DFT results

Compound, Symmetry, System, Method, Remark, Result
Ta₂W₄C₃N₃, P3m1, -, r2SCAN+D3(BJ)-ATM+SOC, -, density of states within about 0.4 eV of the Fermi energy 0.222 states/eV per atom
Ti₂Si₂MoC₅, P3m1, ordered P3m1 structure with 12% unlike-atom pairs, hybrid DFT (HSE06), -, density of states within about 0.4 eV of the Fermi energy 0.201 states/eV per atom
Cs₂KVBr₆, Fm-3m, FM spin arrangement, WC, "doubtful: the average over energy may be far from the value at the Fermi level itself, and can even change the other way", density of states within about 0.4 eV of the Fermi energy 0.412 states/eV per atom
Ni₃PtAg₅, Imm2, ↑↓↑↓ spin stacking of (100) planes, BEEF-vdW, doubtful: a label or description may not fit the structure that was computed, density of states within about 0.4 eV of the Fermi energy 0.966 states/eV per atom; maximum spin magnetic moment on a single atom 0.393 μB
HfTiSn₄Al₆, I-42m, same cell size and shape as HfTiGa₄Al₆, hybrid DFT (HSE06), -, density of states within about 0.4 eV of the Fermi energy 0.322 states/eV per atom
MnPd₁₁, Immm, ↑↓↑↓ spin stacking of (001) planes, DFT (PBEsol), -, density of states within about 0.4 eV of the Fermi energy 1.431 states/eV per atom; maximum spin magnetic moment on a single atom 3.860 μB
CuFe4AlTe8, P-42m, -, DFT (PBEsol), not the ground state, density of states within about 0.4 eV of the Fermi energy 1.156 states/eV per atom; spin polarization near EF -38.95 %; maximum spin magnetic moment on a single atom 2.447 μB
Ta₅VRhNi, P1, ordered P1 structure with 50% unlike-atom pairs, HISS, -, density of states within about 0.4 eV of the Fermi energy 0.563 states/eV per atom
WCo4NiSi9, R3m, -3.6% uniaxial strain along [1-100], DFT (PBEsol), -, density of states within about 0.4 eV of the Fermi energy 0.346 states/eV per atom; energy relative to the unstrained structure 12.73 meV per atom; tension-positive uniaxial stress -8.710 GPa
CoIr₆Al, P4/mmm, same cell size and shape as CoCu₆Al, DFT (r2SCAN), -, density of states within about 0.4 eV of the Fermi energy 0.588 states/eV per atom
Ni5CuIn9, P31m, -, BEEF-vdW, -, density of states within about 0.4 eV of the Fermi energy 0.305 states/eV per atom
PbGe₁₃Si₂, P3m1, -, DFT (PBEsol), -, density of states within about 0.4 eV of the Fermi energy 0.108 states/eV per atom
CaTaNbRu3, I4/mmm, -, DFT (r2SCAN), -, density of states within about 0.4 eV of the Fermi energy 0.530 states/eV per atom
TaWMo2Se8, P-6m2, -3% biaxial strain in the (0001) plane, DFT (r2SCAN), -, density of states within about 0.4 eV of the Fermi energy 0.239 states/eV per atom
ordered PbGe₀.₂₅Si₁.₇₅, P3m1, -, DFT (LDA), -, density of states within about 0.4 eV of the Fermi energy 0.368 states/eV per atom
TiAl₂, I4₁/amd, +0.75% equibiaxial strain in (001), LAK, -, density of states within about 0.4 eV of the Fermi energy 0.403 states/eV per atom
MgIn₂AlSn₂, Ibam, -, hybrid DFT (HSE06), doubtful, density of states within about 0.4 eV of the Fermi energy 0.279 states/eV per atom
U₂Cr₃Si, P6₃/mmc, -, DFT (PBEsol), -, density of states within about 0.4 eV of the Fermi energy 1.509 states/eV per atom
Sc2MnAgC, P4/mmm, -, revTPSS, -, density of states within about 0.4 eV of the Fermi energy 0.613 states/eV per atom; maximum spin magnetic moment on a single atom 2.734 μB
TaW₃S₅Te₃, P3m1, "biaxially strained by -2.25% in the (0001) plane, cell otherwise fixed", DFT (r2SCAN), -, density of states within about 0.4 eV of the Fermi energy 0.223 states/eV per atom
Hf₆PdSn, P3, -, DFT (PBEsol), -, density of states within about 0.4 eV of the Fermi energy 0.884 states/eV per atom
La₃Rh₄Ge₄, Immm, -3% equibiaxial strain in (001), DFT (r2SCAN), -, density of states within about 0.4 eV of the Fermi energy 0.483 states/eV per atom; energy relative to the unstrained structure 21.15 meV per atom; mean in-plane stress σ∥ (positive = tensile) -5.633 GPa
Gd₃ZrO, P-4m2, -, DFT (PBEsol), -, density of states within about 0.4 eV of the Fermi energy 1.065 states/eV per atom; shear modulus (VRH average) 40.68 GPa; Young's modulus E in the Hill approximation 104.1 GPa; C11 116.5 GPa; C12 58.52 GPa; C13 60.68 GPa
Nb₂Mn₃Pt, P6₃/mmc, -, hybrid DFT (HSE06), -, density of states within about 0.4 eV of the Fermi energy 0.566 states/eV per atom